DFT results

Task: estimate the r²SCAN-D4//ωB97X-D3(BJ) result for the product complex of the gas-phase ligand exchange Al(CH3CH(CH3)O)(CH3)2 + Zn(C2H5)2 → Al(C2H5)(CH3)2 + Zn(CH3CH(CH3)O)(C2H5) (singlet) (remark: not checked against measurements).
Answer: enthalpy at 298 K relative to the separated reactants -92.6 kJ/mol

Task: estimate the PBE0-D3(BJ)//ωB97X-D3(BJ) result for the reactant complex of the gas-phase reaction HfCpCl3 + cyclo[OSiH2OSiH2] → Hf(OSiH2OSiH2(cyclo[CHCHCHCHCH]))Cl3 (singlet; second reactant: a molecular model of a siloxane ring of two Si; surface modeled: silica) (remark: not checked against measurements).
Answer: enthalpy at 298 K relative to the separated reactants -69.9 kJ/mol

Task: estimate the r²SCAN-D4//ωB97X-D3(BJ) result for the reactant complex of the gas-phase protolysis Ga(CH3)3 + CH3OH → Ga(CH3O)(CH3)2 + CH4 (singlet) (remark: not checked against measurements).
Answer: enthalpy at 298 K relative to the separated reactants -53.0 kJ/mol

Q: What does r²SCAN-D4//ωB97X-D3(BJ) give for the reactant complex of the gas-phase abstraction Al(CH3)2Cl + OH → Al(CH2)(CH3)Cl + H2O (doublet) (remark: not checked against measurements)?
A: The enthalpy at 298 K relative to the separated reactants is -236.5 kJ/mol.

Task: estimate the PW6B95-D3(BJ)//ωB97X-D3(BJ) result for an intermediate in the gas-phase ligand-exchange reaction IrF6 + Al(C2H5)3 → Ir(C2H5)F5 + Al(C2H5)2F (quartet, whose only reacting bonds are the old Ir-F and the new Al-F) (remark: not checked against measurements; strong spin-orbit coupling is left out).
Answer: enthalpy at 298 K relative to the separated reactants -350.0 kJ/mol

Task: estimate the PBE0-D3(BJ)//ωB97X-D3(BJ) result for the reactant complex of the gas-phase protolysis MoH2Cp2 + HCl → MoH2CpCl + CpH (singlet) (remark: not checked against measurements).
Answer: enthalpy at 298 K relative to the separated reactants -37.9 kJ/mol

Q: What does ωB97M-V//ωB97X-D3(BJ) (ωB97X-V for some structures) give for an intermediate minimum on the potential energy surface for the gas-phase oxidative addition Ru(C6H6) + H2 → RuH2(C6H6) (triplet state, old and new bonds both present) (remark: not checked against measurements)?
A: The enthalpy at 298 K relative to the separated reactants is -75.7 kJ/mol.

Task: estimate the ωB97M-V//ωB97X-D3(BJ) result for the product adduct of the vapor-phase abstraction step RuCl4 + SiH3 → RuCl3 + SiH3Cl (total electron spin 1/2) (remark: not checked against measurements; a ground state's spin is unsure).
Answer: enthalpy at 298 K relative to the separated reactants -298.6 kJ/mol

Task: estimate the r²SCAN-D4//ωB97X-D3(BJ) result for the post-reactive complex in the gas-phase reaction of MoF6 with H2O2 to give Mo(OOH)F5 and HF (S = 0) (remark: not checked against measurements).
Answer: enthalpy at 298 K relative to the separated reactants -49.4 kJ/mol

Task: estimate the PW6B95-D3(BJ)//ωB97X-D3(BJ) result for the product-side complex on the gas-phase ligand-exchange pathway from TaCl5 + Zn(C2H5)2 to Ta(C2H5)Cl4 + Zn(C2H5)Cl (S = 0) (remark: not checked against measurements).
Answer: enthalpy at 298 K relative to the separated reactants -108.7 kJ/mol

Q: What does PW6B95-D3(BJ)//ωB97X-D3(BJ) give for the reactant complex (RC) of the protolysis CuCl(g) + HCOOH(g) → Cu(HCOO)(g) + HCl(g) (S = 0) (remark: not checked against measurements)?
A: The enthalpy at 298 K relative to the separated reactants is -115.6 kJ/mol.

Task: estimate the ωB97M-V//ωB97X-D3(BJ) result for the product-side complex on the gas-phase ligand-exchange pathway from TaBr5 + Al(C2H5)3 to Ta(C2H5)Br4 + Al(C2H5)2Br (S = 0) (remark: not checked against measurements).
Answer: enthalpy at 298 K relative to the separated reactants -132.6 kJ/mol